DFT results

r2SCAN predicts that Zr₃CoB₇ (No. 63) has a σ_abs/V for a small spherical nanoparticle in water at λ = 400–700 nm of 13 μm²/μm³ and a σ_abs/V for a small spherical nanoparticle in water at λ = 700–1350 nm of 5.6 μm²/μm³.
r2SCAN gives YHf₂ZrN₄ (No. 74) a 2p orbital population per N atom (occupied states) of 4.1 and a centre of gravity of the occupied N 2p states with respect to the Fermi energy of -5.19 eV.